{"formula": "post-perovskite magnesium metasilicate", "case": "Sn-for-Mg substitution (SnMg), 1 out of 6", "xc": "HSE", "a-axis lattice constant [Å]": 2.723, "lattice parameter b [Å]": 9.384, "c-axis lattice parameter [Å]": 6.753, "⟨d⟩ from the doped site to its 8 NNs [Å]": 2.353, "change in cell volume per atom [%]": 6.768}
{"formula": "La2Rh3GaSi4", "sg": "P-4m2", "case": "neutral interstitial Si (Si_i), pure-element reservoirs, 30-atom supercell", "xc": "TM", "remark": "doubtful: it includes the strain energy of another functional's geometry", "ΔEf [eV]": 1.16}